First-principles data

[r2SCAN on HSE06 geometries] GaN (gallium nitride), substitutional lead on the gallium site (PbGa), charge 0, spin 1/2, about C3v symmetry, nucleus: Pb with 4 N at 2.23 to 2.25 Å, part of the defect, 2.25 Å from the atom with the most spin (remark: the isotropic part lacks core polarization): isotropic ²⁰⁷Pb hyperfine coupling a = 24043 MHz, axial ²⁰⁷Pb hyperfine coupling b (A∥ = a + 2b) = -3.31 MHz